An O atom (neighbours Ga at 1.84 Å (which has 3 O), Zn at 1.99 Å (4 O), In at 2.04 Å (4 O); 3.5 Å from the defect) at an O vacancy holding one H (charge 0; as H on metal; the missing O was bonded to 2 In, 1 Ga and 1 Zn; nearest metals Zn at 1.7 Å, Ga at 1.9 Å, In at 2.3 Å, In at 2.6 Å and In at 3.9 Å) in InGaZnO₄ (amorphous, low density, 5.24 g/cm³) was studied in LAK on r2SCAN geometries (remark: a learned potential made the glass; this form is never the stable one in HSE06), where its integrated s spin density within the atom's PAW sphere equals 0.008 electrons and its np↑ − np↓ within the atomic PAW sphere equals 0.066 electrons.
An In atom (neighbours O at 2.18, 2.19, 2.20, 2.25 and 2.28 Å; H at 2.06 Å; nearest metal Zn at 2.90 Å; 2.06 Å from the defect) at an O vacancy holding one H (charge 0; as H on metal; the missing O was bonded to 2 In and 2 Zn; nearest metals Zn at 1.9 Å, In at 2.0 Å, In at 2.0 Å, Zn at 2.3 Å and Zn at 3.1 Å) in amorphous mixed oxide of indium, gallium and zinc in the atomic proportions 5:1:6 was studied in HSE06 on r2SCAN geometries (remark: a learned potential made the glass; it may ionize in a larger cell; this form is never the stable one in HSE06), where its integrated s spin density within the atom's PAW sphere equals 0.006 electrons, its np↑ − np↓ within the atomic PAW sphere equals 0.008 electrons and its d-orbital spin population in the atom's PAW sphere equals 0.003 electrons.
An In atom (neighbours O at 2.10, 2.14, 2.16, 2.43 and 2.44 Å; nearest metal Ga at 2.90 Å; 3.36 Å from the defect) with the most spin in its sphere at an O vacancy holding one H (charge 0; as H on metal; the missing O was bonded to 1 In and 2 Ga; nearest metals Ga at 1.7 Å, Ga at 1.9 Å, Ga at 3.0 Å, Ga at 3.2 Å and In at 3.3 Å) in a-In-Ga-O (cation ratio In:Ga = 1:2) was studied in HSE06 on r2SCAN geometries (remark: a learned potential made the glass; it may ionize in a larger cell; this form is never the stable one in HSE06), where its integrated s spin density within the atom's PAW sphere equals 0.105 electrons, its np↑ − np↓ within the atomic PAW sphere equals 0.047 electrons and its d-orbital spin population in the atom's PAW sphere equals 0.012 electrons.
An O atom (neighbours Ga at 1.87 Å (which has 4 O), Ga at 1.89 Å (4 O), Ga at 1.92 Å (3 O); 3.18 Å from the defect) at an O vacancy holding one H (charge 0; as H on metal; the missing O was bonded to 2 Ga and 1 Zn; nearest metals Ga at 1.8 Å, Ga at 2.0 Å, Zn at 2.4 Å, Ga at 3.6 Å and Ga at 3.6 Å) in a-Ga-Zn-O (cation ratio Ga:Zn = 2:1) was studied in r²SCAN (remark: a learned potential made the glass; it may ionize in a larger cell; this form is never the stable one in HSE06), where its integrated s spin density within the atom's PAW sphere equals 0.010 electrons and its np↑ − np↓ within the atomic PAW sphere equals 0.034 electrons.